| crystal | space group | case | method | magnetic moment on the Ti atom [Bohr magnetons] |
|---|---|---|---|---|
| cubic Ag | Fm-3m | point defect Ti_{Ag} | PBEsol on r2SCAN geometries | 0 |